First-principles data

PET-OMAD-S (machine-learned potential) run on Nb3Mo3GaGe (niobium molybdenum gallium germanide) (R3) finished: elastic modulus C44 = 98.29 GPa, ν (Hill average) = 0.299, speed of sound (longitudinal, polycrystalline) = 5.710 km/s, polycrystalline transverse sound velocity = 3.060 km/s, Debye temperature Θ_D from the average sound velocity = 406.1 K
SevenNet-0 (machine-learned potential) run on Y8S3 (yttrium sulfide) (R-3m) finished: elastic modulus C44 = 12.79 GPa, ν (Hill average) = 0.390, speed of sound (longitudinal, polycrystalline) = 4.058 km/s, polycrystalline transverse sound velocity = 1.726 km/s, Debye temperature Θ_D from the average sound velocity = 193.7 K
MACE-MPA-0 (machine-learned potential) run on Sr-Hg-Ga compound SrHg2Ga2 (P4/nmm) finished: elastic modulus C44 = 4.67 GPa, ν (Hill average) = 0.398, speed of sound (longitudinal, polycrystalline) = 2.425 km/s, polycrystalline transverse sound velocity = 0.998 km/s, Debye temperature Θ_D from the average sound velocity = 115.2 K
rev-vdW-DF2 run on Mn2GeBr6 (P-31m) finished: elastic modulus C44 = 5.91 GPa, maximum spin magnetic moment on a single atom = 4.389 Bohr magnetons, magneto-crystalline anisotropy energy per atom (positive values indicate an easy axis) = 0.010 meV per atom, K_u = 0.056 MJ/m³, orbital magnetic moment μ_L of the most magnetic species = 0.013 Bohr magnetons, ν (Hill average) = 0.281